First-principles data

α-cristobalite SiO<sub>2</sub>(101) slab bearing 4.9 single silanols (≡Si-OH) per square nanometer of surface, band of the O-H stretch of weakly hydrogen-bonded OH bonded to Si (the lower in wavenumber of 2 such; 3 modes per cell) at the reacting site before the step O-H* + Hf(OMe)4 → O-Hf(OMe)3* + MeOH, supercell cross-section 1.6 nm² by rev-vdW-DF2 (remark: not checked against measurements) => infrared intensity (per cell, field normal to the surface) 50 km/mol